Computed values

| crystal | space group | method | result |
|---|---|---|---|
| Zr4Zn2O | C2/m | r2SCAN meta-GGA | C46 9.4 GPa |
| MgMn4Si8O22 | No. 1 | r2SCAN+U | C45 5.2 GPa; C46 0.1 GPa; C56 -10.7 GPa |